Simulation summary

DFT (PBE) predicts that a (11-20)-oriented surface of ZrNbC$_2$ (#166) (thickness t = 4.9 Å) has a density of states within about 0.2 eV of the Fermi energy of 0.549 states/eV per atom.
PBE+D3(BJ) predicts that a (100)-oriented surface of marcasite-type copper diselenide (thickness t = 12.7 Å) has a density of states within about 0.2 eV of the Fermi energy of 0.512 states/eV per atom.
rev-vdW-DF2 gives Ti$_2$SiGe$_3$ (#5) a density of states within about 0.2 eV of the Fermi energy of 0.368 states/eV per atom.
DFT (PBEsol) gives the (101) surface of L10 AuAg (P4/mmm) (14.4 Å film) a density of states within about 0.2 eV of the Fermi energy of 0.300 states/eV per atom.
DFT (PBE) gives a (0001)-oriented surface of hcp titanium (thickness t = 18.6 Å) a density of states within about 0.2 eV of the Fermi energy of 1.407 states/eV per atom.
DFT (PBEsol) gives a (100)-oriented surface of Hf$_4$CN (#65) (thickness t = 3.8 Å) a density of states within about 0.2 eV of the Fermi energy of 0.925 states/eV per atom.
DFT (PBEsol) gives the (001) surface of rock-salt TiN (Fm-3m) (12.7 Å film) a density of states within about 0.2 eV of the Fermi energy of 0.367 states/eV per atom.
DFT (PBEsol) predicts that a (101)-oriented surface of tetragonal BaNi$_2$As$_2$ (thickness t = 7.7 Å) has a density of states within about 0.2 eV of the Fermi energy of 0.675 states/eV per atom.
r2SCAN meta-GGA predicts that a (0001)-oriented surface of Mn$_3$Fe$_4$ (#166) (thickness t = 11.2 Å) has a density of states within about 0.2 eV of the Fermi energy of 0.871 states/eV per atom, a spin polarisation near the Fermi level of 11.96 % and a maximum local spin moment of 3.092 μ_B.
DFT (PBEsol) predicts that a (100)-oriented surface of Ag$_2$Cd (#71) (thickness t = 9.1 Å) has a density of states within about 0.2 eV of the Fermi energy of 0.350 states/eV per atom.
optB88-vdW gives a (100)-oriented surface of Ti$_5$NbN$_6$ (#12) (thickness t = 9.0 Å) a density of states within about 0.2 eV of the Fermi energy of 0.446 states/eV per atom.
DFT (PBEsol) predicts that a (101)-oriented surface of MgHg$_2$ (#139) (thickness t = 10.5 Å) (remark: doubtful) has a density of states within about 0.2 eV of the Fermi energy of 0.365 states/eV per atom.
DFT (PBE) predicts that a (001)-oriented surface of TaNb$_2$C$_3$ (#139) (thickness t = 13.5 Å) has a density of states within about 0.2 eV of the Fermi energy of 0.320 states/eV per atom.
DFT (PBEsol) predicts that the (0001) surface of Zr3N2 (R-3c) (7.8 Å film) (remark: doubtful) has a density of states within about 0.2 eV of the Fermi energy of 0.564 states/eV per atom.
PW91 gives an isolated sheet of 1T-TiSSe (#156) (N = 4 layers) a density of states within about 0.2 eV of the Fermi energy of 0.226 states/eV per atom.
DFT (PBEsol) gives a (0001)-oriented surface of D019 Fe$_3$Ga (thickness t = 8.2 Å) a density of states within about 0.2 eV of the Fermi energy of 0.825 states/eV per atom, a spin polarisation near the Fermi level of -42.95 % and a maximum local spin moment of 2.448 μ_B.